{"compound": "Nb-Ga compound Nb2Ga3", "space_group": "P4/m", "method": "DFT-r2SCAN", "rms group velocity of electrons at the Fermi energy [10⁵ m/s]": 3.63, "unscreened plasma frequency along a [eV]": 3.17, "b-axis plasma energy ħω_p [eV]": 3.17, "Drude plasma frequency for E ∥ c [eV]": 3.39}
{"compound": "Ga7AlO12", "space_group": "P-1", "system": "(110) surface", "method": "DFT-r2SCAN", "surface energy per unit area [J/m²]": 0.7}
{"compound": "Y-Pd-Ga compound YPdGa", "space_group": "Pnma", "method": "DFT-r2SCAN", "calculated band-gap energy [eV]": 0.0}
{"compound": "zinc-blende MgSe", "method": "Meep, on r²SCAN with the gap of HSE06", "WGP extinction ratio at 193 nm [dB]": 29.7, "wire-grid polarizer transmittance at 193 nm [%]": 27}